{"formula": "orthorhombic BiGaO9Se3", "sg": "P212121", "xc": "r²SCAN shifted to the HSE06 gap+SOC", "long-wavelength refractive index": 1.97, "high-frequency dielectric constant": 3.86, "n at 589 nm": 2.02, "Δn(λ → ∞)": 0.026, "birefringence Δn at 589 nm": 0.026, "V_d": 26}
{"formula": "CsHgBr3", "sg": "P3121", "xc": "r²SCAN+rVV10 shifted to the HSE06 gap", "long-wavelength refractive index": 2.01, "high-frequency dielectric constant": 4.04, "n at 589 nm": 2.15, "Δn(λ → ∞)": 0.066, "birefringence Δn at 589 nm": 0.077, "optical absorption edge at 1 μm⁻¹ (direct transitions only) [eV]": 2.54}
{"formula": "rhombohedral B2CaO6Ti", "sg": "R-3", "xc": "r²SCAN shifted to the HSE06 gap", "long-wavelength refractive index": 1.89, "high-frequency dielectric constant": 3.58, "n at 589 nm": 1.93, "Δn(λ → ∞)": 0.106, "birefringence Δn at 589 nm": 0.115, "V_d": 29}
{"formula": "trigonal CoINaO6", "sg": "P312", "xc": "r²SCAN shifted to the HSE06 gap", "long-wavelength refractive index": 2.05, "high-frequency dielectric constant": 4.21, "n at 589 nm": 2.14, "Δn(λ → ∞)": 0.274, "birefringence Δn at 589 nm": 0.339, "V_d": 13}
{"formula": "monoclinic GaNaP", "sg": "C2/m", "xc": "r²SCAN shifted to the HSE06 gap", "long-wavelength refractive index": 2.96, "high-frequency dielectric constant": 8.74, "n at 589 nm": 3.44, "Δn(λ → ∞)": 0.382, "birefringence Δn at 589 nm": 0.597, "optical absorption edge at 1 μm⁻¹ (direct transitions only) [eV]": 1.42}
{"formula": "monoclinic F6Rb2Tl2Zn", "sg": "C2/m", "xc": "r²SCAN shifted to the HSE06 gap", "long-wavelength refractive index": 1.63, "high-frequency dielectric constant": 2.67, "n at 589 nm": 1.66, "Δn(λ → ∞)": 0.014, "birefringence Δn at 589 nm": 0.018, "V_d": 32}
{"formula": "rhombohedral ordered FrI0.5Cl0.5", "sg": "R-3m", "xc": "r²SCAN+rVV10 shifted to the HSE06 gap", "long-wavelength refractive index": 1.69, "high-frequency dielectric constant": 2.85, "n at 589 nm": 1.72, "Δn(λ → ∞)": 0.010, "birefringence Δn at 589 nm": 0.011, "V_d": 32}
{"formula": "triclinic C13H18N2O6", "sg": "P-1", "xc": "r²SCAN+rVV10 shifted to the HSE06 gap", "long-wavelength refractive index": 1.71, "high-frequency dielectric constant": 2.94, "n at 589 nm": 1.76, "Δn(λ → ∞)": 0.309, "birefringence Δn at 589 nm": 0.368, "V_d": 21}
{"formula": "monoclinic CaSO3 (calcium sulfite)", "sg": "P21/c", "xc": "r²SCAN shifted to the HSE06 gap", "long-wavelength refractive index": 1.74, "high-frequency dielectric constant": 3.04, "n at 589 nm": 1.76, "Δn(λ → ∞)": 0.109, "birefringence Δn at 589 nm": 0.114, "V_d": 54}
{"formula": "orthorhombic Ba2KPaS5", "sg": "Immm", "xc": "r²SCAN+rVV10 shifted to the HSE06 gap", "long-wavelength refractive index": 2.19, "high-frequency dielectric constant": 4.81, "n at 589 nm": 2.35, "Δn(λ → ∞)": 0.101, "birefringence Δn at 589 nm": 0.107, "optical absorption edge at 1 μm⁻¹ (direct transitions only) [eV]": 2.72}
{"formula": "monoclinic Br4FrKMn", "sg": "P21/m", "xc": "r²SCAN+U+rVV10 shifted to the HSE06 gap", "long-wavelength refractive index": 1.74, "high-frequency dielectric constant": 3.04, "n at 589 nm": 1.77, "Δn(λ → ∞)": 0.020, "birefringence Δn at 589 nm": 0.022, "V_d": 33}
{"formula": "tetragonal Au2HgO4", "sg": "I41/a", "xc": "r²SCAN shifted to the HSE06 gap", "long-wavelength refractive index": 2.64, "high-frequency dielectric constant": 6.98, "n at 589 nm": 2.82, "Δn(λ → ∞)": 0.168, "birefringence Δn at 589 nm": 0.185, "optical absorption edge at 1 μm⁻¹ (direct transitions only) [eV]": 2.69}
{"formula": "Na4Pu3SbS8", "sg": "R-3m", "xc": "r²SCAN shifted to the HSE06 gap", "long-wavelength refractive index": 2.37, "high-frequency dielectric constant": 5.61, "n at 589 nm": 2.53, "Δn(λ → ∞)": 0.269, "birefringence Δn at 589 nm": 0.370, "optical absorption edge at 1 μm⁻¹ (direct transitions only) [eV]": 2.61}
{"formula": "triclinic Mn9O13Zn2", "sg": "P-1", "xc": "r²SCAN+U shifted to the HSE06 gap", "long-wavelength refractive index": 2.49, "high-frequency dielectric constant": 6.21, "n at 589 nm": 2.00, "Δn(λ → ∞)": 0.720, "birefringence Δn at 589 nm": 0.649, "optical absorption edge at 1 μm⁻¹ (direct transitions only) [eV]": 1.21}
{"formula": "monoclinic CdGe2Li4S7", "sg": "Cc", "xc": "r²SCAN shifted to the HSE06 gap", "long-wavelength refractive index": 2.14, "high-frequency dielectric constant": 4.60, "n at 589 nm": 2.23, "Δn(λ → ∞)": 0.015, "birefringence Δn at 589 nm": 0.023, "V_d": 18}
{"formula": "triclinic C11H16Cl3N5Pd", "sg": "P-1", "xc": "r²SCAN+rVV10 shifted to the HSE06 gap", "long-wavelength refractive index": 1.78, "high-frequency dielectric constant": 3.19, "n at 589 nm": 1.82, "Δn(λ → ∞)": 0.303, "birefringence Δn at 589 nm": 0.333, "V_d": 29}
{"formula": "monoclinic Ba3O16P4Sb2", "sg": "C2/c", "xc": "r²SCAN shifted to the HSE06 gap", "long-wavelength refractive index": 1.77, "high-frequency dielectric constant": 3.12, "n at 589 nm": 1.79, "Δn(λ → ∞)": 0.047, "birefringence Δn at 589 nm": 0.052, "V_d": 45}
{"formula": "rhombohedral Ca2NpO6Rb", "sg": "R3", "xc": "r²SCAN shifted to the HSE06 gap", "long-wavelength refractive index": 1.93, "high-frequency dielectric constant": 3.71, "n at 589 nm": 1.99, "Δn(λ → ∞)": 0.022, "birefringence Δn at 589 nm": 0.025, "V_d": 20}
{"formula": "MgTaF6", "sg": "P-1", "xc": "r²SCAN shifted to the HSE06 gap", "long-wavelength refractive index": 1.47, "high-frequency dielectric constant": 2.17, "n at 589 nm": 1.49, "Δn(λ → ∞)": 0.009, "birefringence Δn at 589 nm": 0.013, "optical absorption edge at 1 μm⁻¹ (direct transitions only) [eV]": 2.40}
{"formula": "orthorhombic Mg2RaSe3", "sg": "Immm", "xc": "r²SCAN+rVV10 shifted to the HSE06 gap", "long-wavelength refractive index": 2.30, "high-frequency dielectric constant": 5.31, "n at 589 nm": 2.42, "Δn(λ → ∞)": 0.057, "birefringence Δn at 589 nm": 0.077, "V_d": 14}
{"formula": "Bi3GaO6", "sg": "Cmc21", "xc": "r²SCAN shifted to the HSE06 gap", "long-wavelength refractive index": 2.31, "high-frequency dielectric constant": 5.36, "n at 589 nm": 2.42, "Δn(λ → ∞)": 0.045, "birefringence Δn at 589 nm": 0.048, "V_d": 17}
{"formula": "orthorhombic Cl6K2V", "sg": "Immm", "xc": "r²SCAN+U+rVV10 shifted to the HSE06 gap", "long-wavelength refractive index": 1.92, "high-frequency dielectric constant": 3.70, "n at 589 nm": 2.05, "Δn(λ → ∞)": 0.068, "birefringence Δn at 589 nm": 0.097, "optical absorption edge at 1 μm⁻¹ (direct transitions only) [eV]": 2.67}
{"formula": "tetragonal AsCa4OP", "sg": "I4mm", "xc": "r²SCAN shifted to the HSE06 gap", "long-wavelength refractive index": 2.56, "high-frequency dielectric constant": 6.53, "n at 589 nm": 2.89, "Δn(λ → ∞)": 0.077, "birefringence Δn at 589 nm": 0.220, "optical absorption edge at 1 μm⁻¹ (direct transitions only) [eV]": 2.25}
{"formula": "RbLi2As", "sg": "Pmmn", "xc": "r²SCAN+rVV10 shifted to the HSE06 gap", "long-wavelength refractive index": 2.38, "high-frequency dielectric constant": 5.65, "n at 589 nm": 2.74, "Δn(λ → ∞)": 0.084, "birefringence Δn at 589 nm": 0.342, "optical absorption edge at 1 μm⁻¹ (direct transitions only) [eV]": 1.85}
{"formula": "hexagonal BiCa3N", "sg": "P63/mmc", "xc": "r²SCAN shifted to the HSE06 gap+SOC", "long-wavelength refractive index": 3.15, "high-frequency dielectric constant": 9.90, "n at 589 nm": 3.52, "Δn(λ → ∞)": 0.335, "birefringence Δn at 589 nm": 0.253, "optical absorption edge at 1 μm⁻¹ (direct transitions only) [eV]": 0.90}
{"formula": "orthorhombic InS6Sb3", "sg": "Cmc21", "xc": "r²SCAN+rVV10 shifted to the HSE06 gap", "long-wavelength refractive index": 3.01, "high-frequency dielectric constant": 9.06, "n at 589 nm": 3.66, "Δn(λ → ∞)": 0.220, "birefringence Δn at 589 nm": 0.398, "optical absorption edge at 1 μm⁻¹ (direct transitions only) [eV]": 2.05}
{"formula": "monoclinic As4Ba2In2Mg", "sg": "C2/m", "xc": "r²SCAN+rVV10 shifted to the HSE06 gap", "long-wavelength refractive index": 3.30, "high-frequency dielectric constant": 10.9, "n at 589 nm": 3.77, "Δn(λ → ∞)": 0.167, "birefringence Δn at 589 nm": 0.530, "optical absorption edge at 1 μm⁻¹ (direct transitions only) [eV]": 1.42}
{"formula": "monoclinic BrI2LaNPu", "sg": "C2/m", "xc": "r²SCAN+rVV10 shifted to the HSE06 gap", "long-wavelength refractive index": 2.27, "high-frequency dielectric constant": 5.15, "n at 589 nm": 2.39, "Δn(λ → ∞)": 0.108, "birefringence Δn at 589 nm": 0.286, "optical absorption edge at 1 μm⁻¹ (direct transitions only) [eV]": 2.03}
{"formula": "trigonal As2Ge2Se5", "sg": "P-3m1", "xc": "r²SCAN+rVV10 shifted to the HSE06 gap", "long-wavelength refractive index": 6.10, "high-frequency dielectric constant": 37.2, "n at 589 nm": 5.35, "Δn(λ → ∞)": 0.628, "birefringence Δn at 589 nm": 1.772, "optical absorption edge at 1 μm⁻¹ (direct transitions only) [eV]": 0.75}
{"formula": "monoclinic F7Rb3Zr", "sg": "Cm", "xc": "r²SCAN shifted to the HSE06 gap", "long-wavelength refractive index": 1.43, "high-frequency dielectric constant": 2.05, "n at 589 nm": 1.44, "Δn(λ → ∞)": 0.002, "birefringence Δn at 589 nm": 0.002, "V_d": 87, "measured": "F7Rb3Zr (phase not stated): refractive index = 1.424 (at 589 nm)"}
{"formula": "rhombohedral AgLi3N4O12", "sg": "R32", "xc": "r²SCAN shifted to the HSE06 gap", "long-wavelength refractive index": 1.72, "high-frequency dielectric constant": 2.96, "n at 589 nm": 1.75, "Δn(λ → ∞)": 0.360, "birefringence Δn at 589 nm": 0.392, "V_d": 29}
{"formula": "orthorhombic BCr3O6", "sg": "Pnma", "xc": "r²SCAN+U shifted to the HSE06 gap", "long-wavelength refractive index": 2.09, "high-frequency dielectric constant": 4.38, "n at 589 nm": 2.14, "Δn(λ → ∞)": 0.019, "birefringence Δn at 589 nm": 0.020, "V_d": 30}